{"compound": "HgHfSe2", "space_group": "R-3m", "method": "r2SCAN+rVV10", "distance to the next valence band [eV]": 0.12}
{"compound": "Sr2TmTaO6", "space_group": "P21/c, No. 14", "method": "DFT (r2SCAN)", "distance to the next valence band [eV]": 0.00}
{"compound": "K3Na2ReO6", "space_group": "C2/m, No. 12", "method": "DFT (r2SCAN)", "distance to the next valence band [eV]": 0.00}
{"compound": "Sr3SbAs", "space_group": "Pmmn, No. 59", "method": "r2SCAN+rVV10", "distance to the next valence band [eV]": 0.04}
{"compound": "La5InSe8", "space_group": "I-4, No. 82", "method": "r2SCAN+rVV10", "distance to the next valence band [eV]": 1.25}
{"compound": "cubic elpasolite cesium sodium yttrium fluoride", "method": "DFT (r2SCAN)", "distance to the next valence band [eV]": 0.00}
{"compound": "Ca3CdON2", "space_group": "P4/mmm, No. 123", "method": "DFT (r2SCAN)", "distance to the next valence band [eV]": 0.00}
{"compound": "C12H19BiN2O4S", "space_group": "Pc", "method": "r2SCAN+rVV10", "distance to the next valence band [eV]": 0.00}
{"compound": "BaY2ZnS5", "space_group": "I4/mcm, No. 140", "method": "DFT (r2SCAN)", "distance to the next valence band [eV]": 0.58}
{"compound": "CsAuSeS2", "space_group": "C2/c", "method": "r2SCAN+rVV10", "distance to the next valence band [eV]": 0.01}
{"compound": "RbSb(AsO4)2", "space_group": "P-3, No. 147", "method": "DFT (r2SCAN)", "distance to the next valence band [eV]": 0.00}
{"compound": "CaAl2Si2-type BaMg2As2", "method": "r2SCAN+rVV10", "distance to the next valence band [eV]": 0.00}
{"compound": "LiScAs2O7", "space_group": "C2, No. 5", "method": "DFT (r2SCAN)", "distance to the next valence band [eV]": 0.15}
{"compound": "Cs2PtCl4", "space_group": "P4/mmm", "method": "r2SCAN+rVV10", "distance to the next valence band [eV]": 0.00}
{"compound": "SrCa2TeO6", "space_group": "P21/c, No. 14", "method": "DFT (r2SCAN)", "distance to the next valence band [eV]": 0.00}
{"compound": "RbLiZrSe3", "space_group": "P21/m, No. 11", "method": "r2SCAN+rVV10", "distance to the next valence band [eV]": 0.00}